SnPd2Ag (space group R3m, no. 160) was studied in SevenNet-l3i5 (machine-learned potential), where its E_form equals -0.3 eV atom⁻¹.

A sheet of BiTaTe2Se2 was studied in DFT-PBEsol (remark: doubtful), where its D(E) averaged from about 0.2 eV below to about 0.2 eV above EF equals 0.361 states/eV per atom.

Within DFT-PBEsol, Nb5P6 (space group P63/mcm, no. 193) ((0001) in-plane biaxial strain of +0.75%) is found to have a calculated Eg of 0.0 eV.

Within PBE+rVV10L, Co3RuSi8 (space group Cmmm, no. 65) (remark: doubtful: it includes the strain energy of another functional's geometry) is found to have an E_form of -0.4 eV atom⁻¹.

Within r2SCAN+rVV10, epsilon-Cu3Sn (space group Pmmn) (+2.4% biaxial strain in the (001) plane, other dimensions held) is found to have a D(E) averaged from about 0.2 eV below to about 0.2 eV above EF of 0.257 states/eV per atom, an elastic strain energy of 13.35 meV per atom and a mean biaxial stress (tension positive) of 6.115 GPa.

Pd2Mn (space group Pnma, no. 62) ((001) in-plane biaxial strain of -2%) was studied in DFT-PBEsol, where its largest Mn–ligand distance in the first coordination shell equals 2.783 Å and its relative change in the (001) interplanar spacing equals 1.724 %.

AlGaIn4P6 (space group P3m1, no. 156) was studied in PET-MAD-S 1.6 (machine-learned potential), where its E_form equals -0.4 eV atom⁻¹.

Within DFT-PBEsol, TaZrBa2O6 (space group P4/mmm, no. 123) (remark: without LO-TO splitting) is found to have a highest Γ-point phonon frequency of 660 cm^-1.

Within DFT-r2SCAN, YAgTi2O6 (space group I-42m) is found to have a hole eff. mass (directional harmonic avg.) of 1.853 m_e.

Within rev-vdW-DF2, PbSiSe3 (space group R3m) (-0.8% biaxial strain in the (0001) plane) is found to have a relative change in the (0001) interplanar spacing of 0.888 %.

Ag3AsSe3 (space group R3c) (-3% biaxial strain in the (0001) plane) was studied in r2SCAN+D4, where its average electron effective mass equals 0.37 m_e.

Within DFT-PBEsol, IrMoSi (space group F-43m, no. 216) is found to have a calculated Eg of 0.0 eV.